Computed values

| Crystal | Symmetry | System | Theory | Remark | Result |
|---|---|---|---|---|---|
| rhombohedral BaRh2Zn | R-3m | - | TM | - | density of states N(E) averaged over approximately E_F ± 0.4 eV 0.764 states/eV per atom |
| ε-tantalum mononitride | P-62m | - | OFR2 | - | density of states N(E) averaged over approximately E_F ± 0.4 eV 0.111 states/eV per atom |
| trigonal Sc3NiAl5 | P31m | Ar(i) (q = 0) defect, simulation box of 27 atoms | r2SCAN | - | density of states N(E) averaged over approximately E_F ± 0.4 eV 0.364 states/eV per atom |
| Ca2Zn3Ga4Al | P-4m2 | neutral Ca interstitial, 30-atom cell | r2SCAN | - | density of states N(E) averaged over approximately E_F ± 0.4 eV 0.229 states/eV per atom |
| trigonal HfPtSe2Te2 | P-3m1 | - | r2SCAN+rVV10 | - | density of states N(E) averaged over approximately E_F ± 0.4 eV 0.169 states/eV per atom |
| trigonal NiAgCu2Al6 | P3m1 | Fe(Ni) defect, 1/4 substitution | PBEsol | - | density of states N(E) averaged over approximately E_F ± 0.4 eV 0.239 states/eV per atom |
| Sr5Ge2Si | I4/mcm | - | HSE06 | - | density of states N(E) averaged over approximately E_F ± 0.4 eV 0.343 states/eV per atom |
| tetragonal Ba2Sr2Pd | P4/mmm | - | PBEsol | - | density of states N(E) averaged over approximately E_F ± 0.4 eV 0.828 states/eV per atom |
| cubic perovskite BaNbO3 | Pm-3m | Na substituting for Nb, 1 in 8 | PBEsol | doubtful | density of states N(E) averaged over approximately E_F ± 0.4 eV 0.221 states/eV per atom |
| Pt7Ag | Fm-3m | neutral Pt vacancy (next to 2 Ag and 10 Pt), 32-atom cell | TM | - | density of states N(E) averaged over approximately E_F ± 0.4 eV 1.200 states/eV per atom |
| tetragonal Hf5Al11 | P4mm | V(Al) (q = 0) defect (site 4 of 7), simulation box of 32 atoms | r2SCAN | - | density of states N(E) averaged over approximately E_F ± 0.4 eV 0.366 states/eV per atom |
| hexagonal Ta4V3 | P6/mmm | Vac(Ta) (q = 0) defect (14-fold site), simulation box of 28 atoms | r2SCAN+SOC | - | density of states N(E) averaged over approximately E_F ± 0.4 eV 1.030 states/eV per atom |
| WMo2Pt | Amm2 | Ta substituting for Mo (site 2 of 3), 1 in 16 | optB88-vdW | - | density of states N(E) averaged over approximately E_F ± 0.4 eV 0.856 states/eV per atom |
| trigonal PdAu2Cu4Sn5 | P3m1 | Sn(Cu) (q = 0) defect (site 1 of 4), simulation box of 36 atoms | r2SCAN+SOC | - | density of states N(E) averaged over approximately E_F ± 0.4 eV 0.387 states/eV per atom |
| hexagonal Sc2Co3Pt | P6_3/mmc | V(Sc) (q = 0) defect, simulation box of 36 atoms | HSE06 | - | density of states N(E) averaged over approximately E_F ± 0.4 eV 0.429 states/eV per atom; spin polarisation in the vicinity of the Fermi level -25.96 %; total spin magnetic moment of the cell 23.05 μB; largest on-site spin moment 1.892 μB |
| tetragonal TiNb2Ru6Al3 | I4/mmm | Ru(Nb) (q = 0) defect, simulation box of 24 atoms | HSE03 | - | density of states N(E) averaged over approximately E_F ± 0.4 eV 0.397 states/eV per atom |
| WTlOBr4 | C2/m | - | r2SCAN | - | density of states N(E) averaged over approximately E_F ± 0.4 eV 0.569 states/eV per atom |
| Ti2Sn2S5Se3 | Cm | N substituting for S (site 3 of 4), 1 in 10 | PBEsol | - | density of states N(E) averaged over approximately E_F ± 0.4 eV 0.283 states/eV per atom |
| rhombohedral AuAg3In | R3m | Pb(In) defect, 1/7 substitution | r2SCAN+rVV10 | - | density of states N(E) averaged over approximately E_F ± 0.4 eV 0.284 states/eV per atom |
| tetragonal CaScPt2Al | I-4m2 | Ca(Sc) (q = 0) defect, simulation box of 45 atoms | LDA | - | density of states N(E) averaged over approximately E_F ± 0.4 eV 0.564 states/eV per atom |
| BaZn3Al4 | P4/mmm | Si substituting for Al, 1 in 16 | HSE06 | - | density of states N(E) averaged over approximately E_F ± 0.4 eV 0.292 states/eV per atom |
| monoclinic ZrTaSn2S8 | P2/m | V(S) (q = 0) defect (site 1 of 4), simulation box of 24 atoms | HSEsol | - | density of states N(E) averaged over approximately E_F ± 0.4 eV 0.190 states/eV per atom |
| tetragonal Sc2HfGa5 | I4mm | Ga(Hf) (q = 0) defect, simulation box of 64 atoms | r2SCAN+SOC | - | density of states N(E) averaged over approximately E_F ± 0.4 eV 0.433 states/eV per atom |
| monoclinic Al4Zr2C5 | C2/m | Co(Al) defect (site 2 of 2), 1/12 substitution | r2SCAN | - | density of states N(E) averaged over approximately E_F ± 0.4 eV 0.224 states/eV per atom; spin polarisation in the vicinity of the Fermi level 3.48 %; total spin magnetic moment of the cell 2.595 μB; largest on-site spin moment 1.939 μB |